ring-opening step cyclo[CCCH₂CHCCCHCH]* -> CCH₂CHCCCHCHC* on the Ir(100) surface by harmonic transition-state theory on rev-vdW-DF2 (remark: this method missed its lab check on barriers) => log10(k_f/s⁻¹) at 200 °C 1.0, log10(k_f/s⁻¹) at 300 °C 3.2, log10(k_f/s⁻¹) at 400 °C 4.8, log10(k_rev/s⁻¹) at 300 °C -4.2
CH₃CH₂OH* → CH₂CH₂OH* + H* on Mo(110) precovered with 4.5 N(CH₃)₂/nm², surface cell area 1.12 nm² by harmonic transition-state theory on RPBE//rev-vdW-DF2 (remark: the layer rearranges into a higher form than its reference, and a lower one may exist; the reactant is unbound in this method, so this means little) => log10(k_f/s⁻¹) at 200 °C 1.0, log10(k_f/s⁻¹) at 300 °C 3.0, log10(k_f/s⁻¹) at 400 °C 4.4
RuO(CH₂CHCHCH₂)* → Ru(CH₂CHCHCH₂)* + O* on Ru(10-15) precovered with 8.9 O/nm², surface cell area 1.35 nm² by harmonic transition-state theory on rev-vdW-DF2 (remark: this method missed its lab check on clean surfaces' barriers; the layer rearranges into a higher form than its reference, and a lower one may exist; the search may have missed a lower arrangement of the layer) => log10(k_f/s⁻¹) at 200 °C 0.1, log10(k_f/s⁻¹) at 300 °C 2.4, log10(k_f/s⁻¹) at 400 °C 4.0, log10 of the reverse reaction rate per site in s⁻¹ at unit coverages and 300 °C 0.8
Rh(hfac)(CO)₂* → Rh(hfac)(CO)* + CO* on Rh(111) + 23.5 B/nm², 1.57 nm² cell, hfac: hexafluoroacetylacetonate by harmonic transition-state theory on optB88-vdW//rev-vdW-DF2 (remark: the same calculation in rev-vdW-DF2 missed its lab check on clean surfaces' barriers; the surface itself rearranges; the layer has a lower arrangement that the search missed; the barrier may be too high, as the path starts above the reactants' lowest state; the search may have missed a lower arrangement of the layer; may be too fast, as any rise to the separated fragments isn't counted) => log10(k_f/s⁻¹) at 200 °C 7.6, log10(k_f/s⁻¹) at 300 °C 8.4, log10(k_f/s⁻¹) at 400 °C 9.0